First-principles data

Task: estimate the ωB97M-V//r²SCAN+rVV10 result for the reaction Mo(CO)6 → Mo(CO)5* + CO on HfO2 (amorphous, bare surface) (1.19 nm² of surface per supercell) (remark: not checked against measurements; one patch of a glass that a learned potential made).
Answer: final-state energy with products adsorbed, relative to reactants at infinite separation -1.03 eV, E(separated products) − E(separated reactants) -0.67 eV and desorption energy E_des of the gas-phase product 0.35 eV

Task: estimate the optB88-vdW//r²SCAN+rVV10 result for the reaction Ru(dmpd)2 → C14H21Ru* + H* (by C-H scission; Ru(dmpd)2 = bis(2,4-dimethylpentadienyl)ruthenium) at a full inhibitor layer of butanethiol (bound by BuSH → C4H9S* + ½ H2; 6.1 per nm²), less one molecule per cell, on bare Cu(111) slab (1.48 nm² of surface per supercell) (remark: not checked against measurements; a product has no bond to the surface, and might desorb; a surface atom is drawn up, over an unknown barrier).
Answer: final-state energy with products adsorbed, relative to reactants at infinite separation 1.24 eV

Q: What does ωB97M-V//r²SCAN+rVV10 give for the reaction [C6H6N]* + ZnEt2 → Et* + [C6H6N]ZnEt (ZnEt2 = diethylzinc) at a full inhibitor layer of aniline (bound by aniline + OH* → C6H6N* + H2O; 4.5 per nm²) on amorphous Al2O3 with 7.2 OH per nm² (1.11 nm² cell) (remark: not checked against measurements; a higher saddle may lie on the way; one patch of a glass that a learned potential made; the slab has a lower form)?
A: The transition-state level, with the zero of energy at the separated reactants is 1.82 eV and the energy barrier with respect to the adsorbed state is 2.36 eV.

Task: estimate the rev-vdW-DF2//r²SCAN+rVV10 result for the reaction [C6H6N]* + Ru(tmm)(CO)3 → [C6H6N]Ru(tmm)(CO)2* + CO (Ru(tmm)(CO)3 = tricarbonyl(trimethylenemethane)ruthenium) at a full inhibitor layer of aniline (bound by aniline → C6H6N* + ½ H2; 3.0 per nm²) on bare Rh(111) slab (0.99 nm² of surface per supercell) (remark: not checked against measurements; an unconfirmed saddle; its electronic state is in doubt; r2SCAN+rVV10's magnetism here may be an artefact).
Answer: transition-state level, with the zero of energy at the separated reactants 1.34 eV and energy barrier with respect to the adsorbed state 1.99 eV